Task: estimate the r²SCAN+rVV10 result for BaPbS2 in R-3m.
Answer: mean mass of the heavier carrier 0.70 mₑ

Task: estimate the r²SCAN+rVV10 result for Pb4Se3Cl2 in P-3m1, trigonal.
Answer: mean mass of the heavier carrier 0.55 mₑ

Task: estimate the r2SCAN meta-GGA result for stishovite (SiO2).
Answer: mean mass of the heavier carrier 1.30 mₑ and ratio of the heavier carrier's mean mass to the lighter one's 2.87

Q: What does r²SCAN+rVV10 give for Li2HfI6 in R-3, rhombohedral?
A: The mean mass of the heavier carrier is 2.13 mₑ and the ratio of the heavier carrier's mean mass to the lighter one's is 1.88.

Task: estimate the r2SCAN meta-GGA result for Sb2(AsO4)(PO4) in P21/m, monoclinic.
Answer: mean mass of the heavier carrier 1.26 mₑ and ratio of the heavier carrier's mean mass to the lighter one's 1.17

Task: estimate the r²SCAN+rVV10 result for RhTe6Cl3 in R-3c, rhombohedral.
Answer: mean mass of the heavier carrier 0.96 mₑ

Q: What does r²SCAN+rVV10 give for CuPt-ordered InGaP2 in R3m?
A: The mean mass of the heavier carrier is 0.40 mₑ.

Q: What does r²SCAN+rVV10 give for orthorhombic Sb2Se3 in Pnma?
A: The mean mass of the heavier carrier is 0.91 mₑ.

Task: estimate the r2SCAN meta-GGA result for SrCaPb2S4 in P21/m, monoclinic.
Answer: mean mass of the heavier carrier 0.25 mₑ

Task: estimate the r2SCAN meta-GGA result for BaSn2O3 in R-3m, rhombohedral.
Answer: mean mass of the heavier carrier 0.42 mₑ

Q: What does r2SCAN meta-GGA give for Tl3NbS4 in I-43m, cubic?
A: The mean mass of the heavier carrier is 1.92 mₑ.

Task: estimate the r²SCAN+rVV10 result for HfOS in P4/nmm, tetragonal.
Answer: mean mass of the heavier carrier 0.65 mₑ

Task: estimate the r²SCAN+rVV10 result for CsSnICl2 in P4/mbm, tetragonal.
Answer: mean mass of the heavier carrier 0.13 mₑ

Task: estimate the r²SCAN+rVV10 result for ICl3 in P-1.
Answer: mean mass of the heavier carrier 1.96 mₑ and ratio of the heavier carrier's mean mass to the lighter one's 1.84

Q: What does r2SCAN meta-GGA give for LiCuHfSe2S in Cmcm, orthorhombic?
A: The mean mass of the heavier carrier is 0.59 mₑ.

Q: What does r²SCAN+rVV10 give for Cs2ZrO3 in Cmcm, orthorhombic?
A: The mean mass of the heavier carrier is 3.74 mₑ and the ratio of the heavier carrier's mean mass to the lighter one's is 4.07.

Task: estimate the r2SCAN meta-GGA result for SrSnS3 in Pnma.
Answer: mean mass of the heavier carrier 1.02 mₑ

Q: What does r2SCAN meta-GGA give for MgCd2P2 in P-3m1?
A: The mean mass of the heavier carrier is 0.54 mₑ.

Q: What does r²SCAN+rVV10 give for CsSnI2Cl in Pnma?
A: The mean mass of the heavier carrier is 0.21 mₑ.

Task: estimate the r²SCAN+rVV10 result for Ca3Al2As4 in C2/c.
Answer: mean mass of the heavier carrier 0.93 mₑ

Q: What does r²SCAN+rVV10 give for BaMg2Sb2 in P-3m1?
A: The mean mass of the heavier carrier is 0.48 mₑ.

Q: What does r²SCAN+rVV10 give for NaNbS3 in Pna21, orthorhombic?
A: The mean mass of the heavier carrier is 1.03 mₑ.

Q: What does r2SCAN meta-GGA give for LiReO4 in P2/c, monoclinic?
A: The mean mass of the heavier carrier is 3.34 mₑ and the ratio of the heavier carrier's mean mass to the lighter one's is 1.77.

Q: What does r²SCAN+rVV10 give for NaCaI3 in Pnma, orthorhombic?
A: The mean mass of the heavier carrier is 1.28 mₑ and the ratio of the heavier carrier's mean mass to the lighter one's is 1.59.